According to PBE+D3(BJ), a sheet of SnPt3S2Se6 [P2/m] (2 layers) has an E_vac − E_VBM of 5.27 eV.